First-principles data

r2SCAN+rVV10 run on rubidium gallium arsenide RbGaAs (C2/m) finished: electron DOS effective mass = 0.39 m₀, effective conduction band density of states (300 K) = 6.2e+18 cm^-3, ΔE to next CB = 0.99 eV, effective mass of holes = 0.63 m₀, hole density-of-states effective mass = 1.2 m₀, effective density of states in the valence band at 300 K = 3.1e+19 cm^-3
r²SCAN run on Zn2(OH)3Cl (Pnma) finished: electron DOS effective mass = 0.37 m₀, effective conduction band density of states (300 K) = 5.5e+18 cm^-3, ΔE to next CB = 2.08 eV, effective mass of holes = 2.9 m₀, hole density-of-states effective mass = 3.0 m₀, effective density of states in the valence band at 300 K = 1.3e+20 cm^-3
r2SCAN+U+rVV10 run on potassium manganese bromide K2Mn3Br8 (C2/m) finished: electron DOS effective mass = 0.77 m₀, effective conduction band density of states (300 K) = 1.7e+19 cm^-3, CB1–CB2 separation within the CBM spin channel = 0.18 eV, effective mass of holes = 14 m₀, hole density-of-states effective mass = 8.3 m₀, effective density of states in the valence band at 300 K = 6e+20 cm^-3
r²SCAN run on radium strontium titanium oxide RaSr3Ti4O12 (P4/mmm) finished: electron DOS effective mass = 2.4 m₀, effective conduction band density of states (300 K) = 9.6e+19 cm^-3, ΔE to next CB = 0.00 eV, effective mass of holes = 2.2 m₀, hole density-of-states effective mass = 5.9 m₀, effective density of states in the valence band at 300 K = 3.6e+20 cm^-3
r²SCAN run on strontium rhodium fluoride SrRhF5 (P21/c) finished: electron DOS effective mass = 5.9 m₀, effective conduction band density of states (300 K) = 3.6e+20 cm^-3, ΔE to next CB = 0.00 eV, hole density-of-states effective mass = 31 m₀, effective density of states in the valence band at 300 K = 4.3e+21 cm^-3, valence-band separation Ev1 − Ev2 = 0.00 eV
r²SCAN run on Rb2U3OsO12 (C2/m) finished: electron DOS effective mass = 11 m₀, effective conduction band density of states (300 K) = 9.6e+20 cm^-3, CB1–CB2 separation within the CBM spin channel = 0.00 eV, hole density-of-states effective mass = 20 m₀, effective density of states in the valence band at 300 K = 2.3e+21 cm^-3, energy separation to the next valence band of the same spin = 0.56 eV
r2SCAN+rVV10 run on Y2Se2S (C2/m) finished: electron DOS effective mass = 0.90 m₀, effective conduction band density of states (300 K) = 2.1e+19 cm^-3, ΔE to next CB = 0.33 eV, effective mass of holes = 1.6 m₀, hole density-of-states effective mass = 4.5 m₀, effective density of states in the valence band at 300 K = 2.4e+20 cm^-3
r²SCAN run on La3AgSiSe7 (P63) finished: electron DOS effective mass = 1.7 m₀, effective conduction band density of states (300 K) = 5.5e+19 cm^-3, ΔE to next CB = 0.35 eV, effective mass of holes = 1.6 m₀, hole density-of-states effective mass = 2.3 m₀, effective density of states in the valence band at 300 K = 8.6e+19 cm^-3
r2SCAN+U run on sodium lithium manganese chloride Na3Li3MnCl8 (R-3m) finished: electron DOS effective mass = 10 m₀, effective conduction band density of states (300 K) = 8e+20 cm^-3, CB1–CB2 separation within the CBM spin channel = 0.00 eV, effective mass of holes = 2.9 m₀, hole density-of-states effective mass = 3.8 m₀, effective density of states in the valence band at 300 K = 1.9e+20 cm^-3
r2SCAN+rVV10 run on C16H18ClNO2S (P-1) finished: electron DOS effective mass = 7.9 m₀, effective conduction band density of states (300 K) = 5.6e+20 cm^-3, ΔE to next CB = 0.00 eV, effective mass of holes = 6.1 m₀, hole density-of-states effective mass = 5.1 m₀, effective density of states in the valence band at 300 K = 2.9e+20 cm^-3
r2SCAN+rVV10 run on strontium lanthanum arsenide Sr3LaAs3 (P213) finished: electron DOS effective mass = 2.1 m₀, effective conduction band density of states (300 K) = 7.7e+19 cm^-3, ΔE to next CB = 0.00 eV, effective mass of holes = 0.47 m₀, hole density-of-states effective mass = 0.89 m₀, effective density of states in the valence band at 300 K = 2.1e+19 cm^-3
r2SCAN+rVV10 run on 3R-NbS2 (R3m) finished: electron DOS effective mass = 6.8 m₀, effective conduction band density of states (300 K) = 4.5e+20 cm^-3, CB1–CB2 separation within the CBM spin channel = 0.09 eV, effective mass of holes = 3.6 m₀, hole density-of-states effective mass = 6.8 m₀, effective density of states in the valence band at 300 K = 4.4e+20 cm^-3
r2SCAN+rVV10 run on CsMnSbS3 (Cmcm) finished: electron DOS effective mass = 2.2 m₀, effective conduction band density of states (300 K) = 8.2e+19 cm^-3, CB1–CB2 separation within the CBM spin channel = 0.00 eV, effective mass of holes = 0.30 m₀, hole density-of-states effective mass = 0.66 m₀, effective density of states in the valence band at 300 K = 1.4e+19 cm^-3
r²SCAN run on Na2SrCeO4 (P2/m) finished: electron DOS effective mass = 20 m₀, effective conduction band density of states (300 K) = 2.3e+21 cm^-3, ΔE to next CB = 0.14 eV, effective mass of holes = 3.5 m₀, hole density-of-states effective mass = 4.9 m₀, effective density of states in the valence band at 300 K = 2.7e+20 cm^-3
r2SCAN+rVV10 run on sodium yttrium titanium telluride Na3Y2TiTe6 (C2/m) finished: electron DOS effective mass = 3.0 m₀, effective conduction band density of states (300 K) = 1.3e+20 cm^-3, CB1–CB2 separation within the CBM spin channel = 0.00 eV, effective mass of holes = 3.7 m₀, hole density-of-states effective mass = 5.7 m₀, effective density of states in the valence band at 300 K = 3.4e+20 cm^-3
r²SCAN run on francium rubidium fluoride FrRb4F5 (C2/m) finished: electron DOS effective mass = 0.44 m₀, effective conduction band density of states (300 K) = 7.3e+18 cm^-3, ΔE to next CB = 1.49 eV, effective mass of holes = 16 m₀, hole density-of-states effective mass = 20 m₀, effective density of states in the valence band at 300 K = 2.3e+21 cm^-3
r²SCAN run on BaCl2·H2O (Pnma) finished: electron DOS effective mass = 0.45 m₀, effective conduction band density of states (300 K) = 7.6e+18 cm^-3, ΔE to next CB = 0.07 eV, effective mass of holes = 2.5 m₀, hole density-of-states effective mass = 2.5 m₀, effective density of states in the valence band at 300 K = 9.9e+19 cm^-3
r²SCAN run on Rb2KPuO5 (Immm) finished: electron DOS effective mass = 13 m₀, effective conduction band density of states (300 K) = 1.2e+21 cm^-3, CB1–CB2 separation within the CBM spin channel = 0.00 eV, effective mass of holes = 4.7 m₀, hole density-of-states effective mass = 6.7 m₀, effective density of states in the valence band at 300 K = 4.3e+20 cm^-3
r²SCAN run on SrMgAsH (P4/nmm) finished: electron DOS effective mass = 0.66 m₀, effective conduction band density of states (300 K) = 1.4e+19 cm^-3, ΔE to next CB = 0.00 eV, effective mass of holes = 1.1 m₀, hole density-of-states effective mass = 2.5 m₀, effective density of states in the valence band at 300 K = 1e+20 cm^-3
r²SCAN run on Mg-Nb-Os-Al compound MgNbOsAl (F-43m) finished: electron DOS effective mass = 0.68 m₀, effective conduction band density of states (300 K) = 1.4e+19 cm^-3, ΔE to next CB = 1.31 eV, effective mass of holes = 0.53 m₀, hole density-of-states effective mass = 2.5 m₀, effective density of states in the valence band at 300 K = 9.8e+19 cm^-3
r2SCAN+rVV10 run on C15H19NO4S (P21) finished: electron DOS effective mass = 10 m₀, effective conduction band density of states (300 K) = 8.5e+20 cm^-3, ΔE to next CB = 0.00 eV, effective mass of holes = 12 m₀, hole density-of-states effective mass = 7.6 m₀, effective density of states in the valence band at 300 K = 5.2e+20 cm^-3
r2SCAN+rVV10 run on C12H16Cs2N12O16Zn (C2/m) finished: electron DOS effective mass = 3.4 m₀, effective conduction band density of states (300 K) = 1.6e+20 cm^-3, ΔE to next CB = 0.10 eV, effective mass of holes = 14 m₀, hole density-of-states effective mass = 9.8 m₀, effective density of states in the valence band at 300 K = 7.7e+20 cm^-3
r2SCAN+rVV10 run on rubidium promethium protactinium sulfide Rb3Pm3PaS8 (R-3m) finished: electron DOS effective mass = 0.49 m₀, effective conduction band density of states (300 K) = 8.6e+18 cm^-3, CB1–CB2 separation within the CBM spin channel = 0.20 eV, energy of the opposite-spin conduction band minimum above the CBM = 0.08 eV, hole density-of-states effective mass = 8.6 m₀, effective density of states in the valence band at 300 K = 6.3e+20 cm^-3
r2SCAN+U run on cesium potassium manganese fluoride Cs2KMnF6 (I4/mmm) finished: electron DOS effective mass = 6.1 m₀, effective conduction band density of states (300 K) = 3.8e+20 cm^-3, CB1–CB2 separation within the CBM spin channel = 3.58 eV, energy of the opposite-spin conduction band minimum above the CBM = 2.06 eV, effective mass of holes = 6.6 m₀, hole density-of-states effective mass = 11 m₀